compound; space group; system; theory; remark; E_vac − E_VBM [eV]; experimental value
patronite VS4; C2/c; (010) surface, ending in S over 2 S, from the bulk band edges; DFT-HSE06; -; 5.78; -
(100)-oriented orthorhombic LiCa₂InGe₂ surface; Pnma, no. 62; Li (out of LiCa) termination above Ca (out of LiCa) and CaIn, from the bulk band edges; DFT-HSE06; -; 2.41; -
La3GaO6; Cmc21; (010) surface, ending in 2 O over O, from the bulk band edges; DFT-r2SCAN; -; 5.69; -
Ca2BiO2(AsO4); Cmc21; (110) surface, ending in O over CaO, from the bulk band edges; DFT-r2SCAN; -; 5.60; -
BaSr3Ti4O12; I4mm; (110) surface, ending in half a plane of O over BaSrTi2O2, from the bulk band edges; DFT-r2SCAN; -; 6.13; -
monoclinic Bi₂(SeO₃)₂(SeO₄); C2/c, no. 15; (110) face, half a layer of O termination above O and Se, from the bulk band edges; DFT-r2SCAN; -; 7.31; -
(100)-oriented cubic Hf₃SiO₈ surface; P-43m, no. 215; 2 O termination above HfSi, from the bulk band edges; DFT-HSE06; -; 8.79; -
(001)-oriented tetragonal Sc₂O₂Te surface; I4/mmm, no. 139; half a layer of Te termination above Sc, from the bulk band edges; DFT-r2SCAN; -; 5.78; -
(110)-oriented thortveitite-type magnesium diarsenate surface; -; 2 O termination above Mg, from the bulk band edges; DFT-HSE06; -; 8.94; -
Mg2HgCdS4; I-42m; (110) surface, ending in Mg2S2 over HgCdS2, from the bulk band edges; DFT-r2SCAN; -; 6.18; -
tolovkite (IrSbS); P2₁3, no. 198; (100) face, SbS termination above Ir, from the bulk band edges; DFT-HSE06; -; 5.87; -
(110)-oriented monoclinic AgGaTeSe surface; Cc, no. 9; Ag termination above Te, from the bulk band edges; DFT-HSE06; -; 5.52; -
(010)-oriented monoclinic RbNaTiO₃ surface; C2/c, no. 15; Rb termination above O, from the bulk band edges; DFT-HSE06; -; 4.29; -
Mg3ZnSe4; P-43m; (110) surface, ending in Mg2Se2 over MgZnSe2, from the bulk band edges; DFT-HSE06; -; 6.64; -
(010)-oriented orthorhombic ZnInON surface; Pmc2₁, no. 26; InO termination above ZnN, from the bulk band edges; DFT-r2SCAN; -; 5.16; -
(10-11)-oriented willemite-type zinc orthogermanate surface; -; O termination above Zn, Ge, O, Zn (out of ZnO) and 2 O, from the bulk band edges; DFT-r2SCAN; -; 7.74; -
(110)-oriented monoclinic Ca₂Fe₇O₁₁ surface; C2/m, no. 12; O termination above Ca, from the bulk band edges; DFT-r2SCAN; -; 3.38; -
(210)-oriented cubic Sr₃NF₃ surface; Pm-3m, no. 221; half a layer of SrF₂ termination above Sr₂NF, from the bulk band edges; DFT-r2SCAN; -; 2.41; -
(103)-oriented tetragonal Cu₂MgSiS₄ surface; I-42m, no. 121; Cu termination above S, from the bulk band edges; DFT-HSE06; -; 6.03; -
(11-20)-oriented rhombohedral Bi₆IrO₁₂ surface; R-3, no. 148; Bi termination above O and BiO, from the bulk band edges; DFT-r2SCAN; -; 4.57; -
(001)-oriented tetragonal Sr₃Cu₂Fe₂O₅S₂ surface; I4/mmm, no. 139; half a layer of Cu termination above S, from the bulk band edges; DFT-r2SCAN; -; 5.02; -
Cu2MoO4; Fddd; (111) surface, ending in half a plane of Cu over CuO3, from the bulk band edges; DFT-HSE06; -; 6.00; -
(001)-oriented monoclinic As₂TeSe₂ surface; C2/m, no. 12; As termination above Se and Te, from the bulk band edges; DFT-HSE06; -; 5.05; -
(10-1)-oriented monoclinic CuMg₅O₆ surface; C2/m, no. 12; O termination above CuMg₅O₄, from the bulk band edges; DFT-r2SCAN; -; 4.42; -
(110)-oriented tetragonal cobalt(II) tantalate surface; P4₂/mnm, no. 136; 2 O termination above O, from the bulk band edges; r²SCAN+U; -; 7.58; -
(010)-oriented monoclinic Rb₂Mn₃O₄ surface; C2/c, no. 15; 2 Rb (out of Rb₂Mn₂O₂) termination above 2 O, Mn₂O₂ (out of Rb₂Mn₂O₂) and Mn, from the bulk band edges; r²SCAN+U; The ionisation energy lies outside the usual range, so it may be wrong; 1.41; -
(111)-oriented monoclinic Mg₂NiO₃ surface; C2/m, no. 12; MgNiO₂ termination above Mg₂O₂, from the bulk band edges; DFT-HSE06; -; 6.00; -
PdZrF6; R-3; (01-12) surface, ending in F over 2 F, from the bulk band edges; DFT-r2SCAN; -; 8.40; -
Sr3MoO6; R-3; (11-20) surface, ending in SrO (out of SrO2) over SrO2, 2 O, 2 Mo, 2 O, SrO2, SrO2 and 2 Sr, from the bulk band edges; DFT-r2SCAN; -; 5.03; -
Sn2S3; P21/m; (100) surface, ending in S over Sn (out of SnS) and SnS, from the bulk band edges; r²SCAN+rVV10; -; 5.25; Sn2S3 (Pnma): ionisation energy = 4.66 eV (single crystal, 300 K, XPS)
(110)-oriented orthorhombic lanthanum copper oxide surface; -; Cu termination above La, from the bulk band edges; DFT-r2SCAN; -; 3.82; -
(010)-oriented orthorhombic Cu₂GeTeS₂ surface; Imm2, no. 44; Cu termination above S, from the bulk band edges; DFT-HSE06; -; 5.08; -